First-principles data

Within optB88-vdW//rev-vdW-DF2, Al(Me-amd) adsorbed on Al-terminated NiAl(100) (Me-amd: N,N'-dimethylacetamidinate) (remark: the same calculation in rev-vdW-DF2 missed its lab check) is found to have an energy of formation from Al(s), CH4(g), NH3(g) and H2(g) of 1.18 eV. Within HISS, N on O's site near the interface of amorphous SiO2 on amorphous InGaZnO4 (0.3 Å into the amorphous SiO2 from interface 1, at a site bonded to 1 In + 1 Si + 1 Zn, Fermi level at the VBM of amorphous InGaZnO4, against N2 molecules and O2 molecules) (remark: one site in one model; a nearby site is lower; a lower state of another sort isn't counted; includes a wider rearrangement of the stack; not converged with the cell's size; an unsure charge correction; its depth differs with its charge; not checked against measurements) is found to have an E^f (q = +4) of -3.68 eV. Within rev-vdW-DF2, Hf(CH3O)(MeCp)2(CH2) adsorbed on Hf/N-terminated HfN(100) (remark: this method missed its lab check) is found to have an energy of formation from Hf(s), CH4(g), H2O(g) and H2(g) of 9.47 eV. substitutional Si on the C site near the SiO2/4H-SiC(1-100) interface (0.2 Å into the amorphous SiO2 from interface 2, at a site bonded to 1 O + 3 Si, Fermi level at the VBM of 4H-SiC, against Si and graphite) was studied in HSE06 (remark: one site in one model; its depth differs with its charge; not checked against measurements), where its E^f (q = +1) equals -0.40 eV. HCOO on the hfac-covered Rh(211) surface (1.7 hfac nm⁻²) (1.78 nm² cell, hfac: hexafluoroacetylacetonate) was studied in rev-vdW-DF2 (remark: this method missed its lab check on clean surfaces; the layer has a lower arrangement that the search missed; the search may have missed a lower arrangement of the layer), where its formation energy referenced to gas-phase H2O, CH4 and H2 equals 0.67 eV. Within optB88-vdW//rev-vdW-DF2, CH2 adsorbed on the Mo(110) surface at an ethylbenzene precoverage of 1.7 nm⁻² (1.75 nm² cell, PhEt: ethylbenzene) (remark: the same calculation in rev-vdW-DF2 missed its lab check on clean surfaces; the search may have missed a lower arrangement of the layer) is found to have an E_form using CH4 gas and H2 gas as references of 0.29 eV. the O-site F dopant in low-density a-InGaZnO4 (4.75 g/cc) (mean over sites, Fermi level at the conduction band minimum, against ½F2 and ½O2) was studied in HISS (remark: a learned potential made the glass; not checked against measurements; some of its traps are shallow in r2SCAN, and may ionise in a larger cell), where its defect formation energy E^f[X^q] for q = -1 equals -0.16 eV. Within HISS, interstitial O near the Al2O3/As-terminated In0.5Ga0.5As(001) interface (3.1 Å into the In0.5Ga0.5As from interface 1, the upper As-terminated (001) face of In0.5Ga0.5As against Al2O3, bonded to 1 As + 1 Ga at charge 0, bonded to 1 Al + 1 Ga at charge -2, Fermi level at the VBM of In0.5Ga0.5As, against O2 molecules) (remark: one site in one model; not checked against measurements) is found to have an E^f (q = 0) of -1.56 eV. Within HSE06 (relaxed in HSE06), F interstitial in 3:2:1 (In:Ga:Zn) amorphous In-Ga-Zn oxide (site where it relaxes to a fluoride ion in the -1 charge state, F coordinated to two Zn (2.06, 2.16 Å) and one In (2.58 Å), Fermi level at the CBM, referenced to ½F2) (remark: a learned potential made the glass; not checked against measurements; one site in one model; includes a lasting rearrangement of the glass) is found to have a defect formation energy E^f[X^q] for q = -1 of -3.37 eV. Within HSE06, Ga_Al defect near the interface between amorphous Al2O3 and the amorphous InGa3Zn2O8 beneath it (0.8 Å into the amorphous Al2O3 from interface 1, at a site bonded to 6 O, Fermi level at the VBM of amorphous InGa3Zn2O8, against α-Ga and fcc Al) (remark: one site in one model; a hybrid's energy for a metal is a doubtful reference; not checked against measurements) is found to have an E^f (q = 0) of 2.98 eV. O_i close to the Si(111)–SiO2 boundary (0.7 Å from interface 1 into the Si, 2×Si bonds at Q = 0, 2×Si bonds at Q = -2, EF at Si valence-band top, chemical potential from the isolated O2 molecule) was studied in HSE06 (remark: one site in one model; not checked against measurements), where its E^f (q = 0) equals -3.45 eV. atomic Si adsorbed on Si-terminated tetragonal WSi2(112) precovered with 12.1 O per nm² (in-plane cell area 1.24 nm²) was studied in rev-vdW-DF2 (remark: this method missed its lab check on clean surfaces; the surface itself rearranges; the layer rearranges into a higher form than its reference, and a lower one may exist; may include a further rebuilding of the surface), where its E_form using SiH4 gas and H2 gas as references equals 0.32 eV and its change in adsorption energy relative to the clean surface (positive = weaker binding) equals 0.48 eV. Within rev-vdW-DF2, CN adsorbed on Al/Cu-terminated η2-CuAl (001) (b < c < a axis convention) (remark: this method missed its lab check) is found to have a formation energy referenced to gas-phase CH4, NH3 and H2 of 1.90 eV. a SiI3 surface species on tetragonal MoSi2(110) with Mo and Si in the outermost layer was studied in r2SCAN+rVV10//rev-vdW-DF2 (remark: the same calculation in rev-vdW-DF2 missed its lab check), where its formation energy referenced to gas-phase HI, SiH4 and H2 equals -4.91 eV. Within HSE06, nitrogen vacancy near the Si3N4/Si(001) interface (depth 2.3 Å in a-Si3N4 from interface 2, site with 3 Si bonds, Fermi level at the Si valence-band maximum, referenced to N2 molecules) (remark: one site in one model; includes a wider rearrangement of the stack; the carrier is trapped on other atoms nearby; its rebonding leaves an atom further out short of a bond; not checked against measurements) is found to have an E^f (q = 0) of 3.54 eV. Within r2SCAN, near-interfacial H_i defect in an a-Al2O3/a-Si3N4 stack (2.3 Å inside a-Si3N4 from interface 2, coordinated by 1 N (q = +1) or by 1 Al and 1 Si (q = -1), EF = EV of a-Si3N4, H2 molecule reference) (remark: one site in one model; the H stays a proton, with its electrons on the stack's own atoms; not checked against measurements) is found to have an E^f (q = 0) of 1.77 eV.